DFT results

Compound  Space group  Method  Remark  Result
MnSn3Se4  Cmmm  r2SCAN+rVV10  -  main component Vzz of the EFG tensor at Mn 0.76 ×10²¹ V/m²; η of the EFG at Mn 0.73; magnitude of CQ(Mn) 6.08 MHz; max. NQR freq. (Mn) 1.68 MHz
rhombohedral MoTa₆  R3̄m  DFT-r2SCAN  -  plasma frequency 6.42 eV; RMS Fermi velocity 5.08 ×10⁵ m/s; resistivity–mean free path product (ρλ) 6.61 ×10⁻¹⁶ Ω m²; minimum plasma energy ħω_p 6.25 eV; maximum plasma frequency 6.51 eV; best-axis ρλ 6.23 ×10⁻¹⁶ Ω m²
monoclinic NbNiPdTe₃  P2₁/m  r2SCAN+rVV10  -  mean Bader basin volume V_Bader of Ni 13.6 Å³; mean Bader basin volume V_Bader of Pd 18.2 Å³; mean Bader basin volume V_Bader of Nb 14.5 Å³; mean Bader basin volume V_Bader of Te 32.0 Å³
tetragonal AgLaYZn  P4mm  DFT-r2SCAN  -  electron occupation of the 4d subshell per silver atom 9.7; barycentre of the filled part of the Ag 4d band referenced to the Fermi energy -5.17 eV; electron occupation of the 3d subshell per zinc atom 9.9; barycentre of the filled part of the Zn 3d band referenced to the Fermi energy -7.20 eV
monoclinic RuV  P2/m  DFT-r2SCAN  -  largest local spin moment inside an integration sphere 0.64 μ_B
monoclinic La₃Si₂Zn₄  C2/m  DFT-r2SCAN  -  abs. cross section per particle volume (small sphere in water, 400–700 nm) 18 μm²/μm³; abs. cross section per particle volume (small sphere in water, 700–1350 nm) 6.1 μm²/μm³
rhombohedral O₆SbSr₂Y  R3̄  DFT-r2SCAN  -  pressure derivative of the band gap 68.2 meV/GPa; calculated hydrostatic deformation potential of the gap (dE_g/dlnV) -9.85 eV; calculated dE_g^dir/d ln V -10.7 eV; bulk modulus 144 GPa
orthorhombic BaS₂SeTi  C222₁  DFT-r2SCAN  elastically unstable  density ρ 4.47 g/cc
hexagonal F₈OsTl₃  P6₃mc  DFT-r2SCAN  -  in-plane (ab) electron effective mass 9.0 m_e
YCo  Pnma  DFT-r2SCAN  -  formation enthalpy -0.09 eV atom⁻¹
SrCa2LaAg4  R-3m  DFT-r2SCAN  -  ε″ (interband, 3 eV) 4.9; ε″ (interband, 5 eV) 4.1
tetragonal At₂CsF  P4/mmm  r2SCAN+rVV10 shifted to the HSE06 gap  -  refractive index for 589 nm light polarised normal to the c axis 1.83; real part of the refractive index for E ∥ c at 589 nm 2.90
monoclinic As₂AuSb₂  C2/m  r2SCAN+rVV10  -  NN Au–As separation 2.61 Å; NN Sb–As separation 2.70 Å
monoclinic Cs₂Sc₂Se₆U  C2/m  r2SCAN+rVV10  -  me* 15.00 m_e
tetragonal C₄CdHgN₄S₄  I4̄  DFT-r2SCAN  -  NN C–N separation 1.17 Å; NN C–S separation 1.64 Å; NN Cd–N separation 2.18 Å; NN Hg–S separation 2.60 Å
hexagonal C₂SSc₄Se  P6̄m2  DFT-r2SCAN  -  elastic shear modulus 93.2 GPa; elastic modulus (E) 225 GPa; Poisson ratio (ν) 0.21; density ρ 4.12 g/cc; bulk modulus 128 GPa; universal anisotropy 0.01